First-principles data

At the DFT (r2SCAN) level, LaAu4Zn2Al (space group R-3m) shows a mean Bader basin volume (La) of 21.9 Å³, a mean Bader basin volume (Au) of 24.4 Å³, a mean Bader basin volume (Zn) of 13.7 Å³ and a mean Bader basin volume (Al) of 6.7 Å³.
According to DFT (r2SCAN), cubic YScMgAg (space group F-43m, cubic) has a volume of 23.5 Å³/atom.
At the r²SCAN+rVV10 level, K2ScHCl6 (space group C2/m) shows a mean Bader basin volume (K) of 21.9 Å³, a mean Bader basin volume (Sc) of 9.5 Å³, a mean Bader basin volume (H) of 2.5 Å³ and a mean Bader basin volume (Cl) of 32.0 Å³.
At the DFT (r2SCAN) level, orthorhombic Ir2TaSi (space group Cmcm, orthorhombic) shows an energy of formation of -0.74 eV/atom.
At the hybrid DFT (HSE06) level, trigonal K3LiMn2Br9 (space group P-3m1, trigonal) shows a calculated gap of one spin of 4.31 eV.
At the DFT (r2SCAN) level, orthorhombic Sc4GaBiN (space group Cmcm, orthorhombic) shows an electrons per atom (filled shells, Bi 6s) of 1.6, a band centre from the Fermi level (filled shells, Bi 6s) of -11.94 eV, an electrons per atom (filled shells, Bi 6p) of 3.9, a band centre from the Fermi level (filled shells, Bi 6p) of -3.42 eV, an electrons per atom (filled shells, N 2p) of 4.2 and a band centre from the Fermi level (filled shells, N 2p) of -4.65 eV.
According to DFT (r2SCAN), tetragonal La3LuCu2O8 (space group P4mm, tetragonal) has a Neel temperature of 147 K, a mean field temperature of 352 K, a Curie Weiss temperature of -321 K, a magnon bandwidth of 498 meV and a fastest magnon speed of 130 km/s.
According to DFT (r2SCAN), monoclinic ordered BeGeAs1.5P0.5 (space group C2, monoclinic) has an electron density of states mass of 0.57 m_e, an effective density of conduction states at 300 K of 1.1e+19 per cm³, a distance to the next conduction band of 0.01 eV, a hole mass of 0.33 m_e, a hole density of states mass of 0.66 m_e and an effective density of valence states at 300 K of 1.3e+19 per cm³.
According to DFT (r2SCAN), tetragonal MgIn6Sn (space group P4/mmm, tetragonal) has a colour CIELAB (L*) of 96, a colour CIELAB (a*) of 0.00, a colour CIELAB (b*) of 0.00 and a colour CIELAB (C*) of 0.00.
At the DFT (r2SCAN) level, trigonal PdIrVO6 (space group P-31c, trigonal) shows a net moment of 0.00 μB/atom.
At the DFT (r2SCAN) level, trigonal ordered HfAs0.75P0.25 (space group P-3m1, trigonal) shows an interband ε2 (0.5 eV) of 49, an interband ε2 (0.75 eV) of 40, an interband ε2 (1 eV) of 35, an interband ε2 (1.25 eV) of 29, an interband ε2 (1.5 eV) of 26 and an interband ε2 (2 eV) of 19.
At the DFT (r2SCAN) level, monoclinic KAl2VO6 (space group C2/c, monoclinic) shows an electron density of states mass of 8.8 m_e, an effective density of conduction states at 300 K of 6.6e+20 per cm³, a distance to the next conduction band of 0.00 eV, a hole mass of 13 m_e, a hole density of states mass of 13 m_e and an effective density of valence states at 300 K of 1.2e+21 per cm³.